PBEsol gives Co1 Mg2 Sc2 in I4/mmm an electronic density of states near the Fermi level (within about 0.4 eV) of 0.629 states/eV per atom, a spin polarisation near the Fermi level of 1.05 % and a highest spin magnetic moment among all atomic sites of 0.704 μ_B.
HISS gives Ag2 Au1 In1 in F222 (remark: doubtful: it relaxed to a cell whose proportions differ from the given one's by over 8%) an electronic density of states near the Fermi level (within about 0.4 eV) of 0.242 states/eV per atom.
r²SCAN predicts that Mg1 Mo2 O4 in Fd-3m (under 3 GPa pressure) has an electronic density of states near the Fermi level (within about 0.4 eV) of 0.462 states/eV per atom.
N12 predicts that As1 Cu1 V1 in P4/nmm has an electronic density of states near the Fermi level (within about 0.4 eV) of 0.568 states/eV per atom, an arithmetic mean of the Voigt and Reuss shear moduli of 32.32 GPa, an aggregate Young's modulus Y (VRH) of 90.08 GPa, an elastic stiffness constant C11 of 188.2 GPa, an elastic stiffness constant C12 of 121.5 GPa and an elastic stiffness constant C13 of 90.09 GPa.
r²SCAN gives Hf6 Ir2 Mn3 Ni1 in Immm an electronic density of states near the Fermi level (within about 0.4 eV) of 0.382 states/eV per atom, a spin polarisation near the Fermi level of 16.85 %, an ω_max(Γ) of the simulation cell of 229.9 cm^-1, a highest spin magnetic moment among all atomic sites of 0.797 μ_B and a ΔH_mix relative to Hf2MnIr (Fm-3m) and Hf2MnNi (Fm-3m) of 1.166 meV per atom.
PBEsol predicts that Mo7 Nb1 Ta4 in I4/mmm has an electronic density of states near the Fermi level (within about 0.4 eV) of 0.608 states/eV per atom, an arithmetic mean of the Voigt and Reuss shear moduli of 101.9 GPa, an aggregate Young's modulus Y (VRH) of 269.3 GPa, an ω_max(Γ) of the simulation cell of 259.3 cm^-1, a ν_H of 0.321 and a speed of sound (longitudinal, polycrystalline) of 5.505 km/s.
HISS gives Hf3ZrGe4Sb4 in I4mm (at 3 GPa) an electronic density of states near the Fermi level (within about 0.4 eV) of 0.254 states/eV per atom.
r²SCAN gives Zr3TiPb2O4 in Amm2 an electronic density of states near the Fermi level (within about 0.4 eV) of 0.384 states/eV per atom, a spin polarisation near the Fermi level of 29.56 %, an ω_max(Γ) of the simulation cell of 607.4 cm^-1, a highest spin magnetic moment among all atomic sites of 1.099 μ_B and a ΔH_mix relative to Zr2PbO2 (I4/mmm) and Ti2PbO2 (I4/mmm) of -7.181 meV per atom.